Calculated properties

[DFT-HSE06] Ca2TaN3 in C2/c: mean Ta-site bond distance (CN = 5) = 2.062 Å